Formula  Space group  Case  Theory  Remark  Result
CsCdIrCl₆  P312  -  DFT (LDA)  doubtful: it includes the strain energy of another functional's geometry  energy of formation -1.2 eV per atom
MnAl₂TiO₆  R3  +1% (0001) biaxial strain, out-of-plane dimension fixed  DFT-r2SCAN  not the ground state  largest spin moment on one atom 4.245 μB; energy relative to the unstrained cell 3.358 meV/atom; mean in-plane stress, positive in tension 5.552 GPa